AlAs2Rh5 in Pbam, no. 55, spin-restricted; r2SCAN+rVV10; cell volume per atom 14.3 Å³/atom
La3S7Ta in P6_3mc, no. 186; r²SCAN; cell volume per atom 25.3 Å³/atom
Ge2SbTeZr2 in P4/nmm, no. 129; r²SCAN; cell volume per atom 22.3 Å³/atom
Ca4F4O8WY2 in P-1, no. 2; r2SCAN+rVV10; cell volume per atom 13.5 Å³/atom